Simulation summary

Compound  Case  Functional  dav(Ru–N_ring) [Å]  Average Ru–O distance to the hydroxo ligands [Å]  Mean Ru–O(water) bond distance [Å]  Number of solute–outer water hydrogen bonds with the solute as donor  Hydrogen-bond number NHB (donor: outer waters, acceptor: solute)
aqueous species Ru(C3H4N2)(OH)(H2O)4²⁺  octahedral, doublet, ligand bound by 1 ring N, protonated at ring N; ligand, in any protonation state: pyrazole  B3LYP-D4/C-PCM with 12 explicit outer waters  2.016  1.970  2.098  8  3